DFT results

Experiment gives BN (hexagonal, P63/mmc) at ambient pressure a band gap of 6.4 eV (approximate). We ran HSE06@PBE on hexagonal BN (at 3 gigapascals) and found that its calculated electronic band gap is 4.49 eV.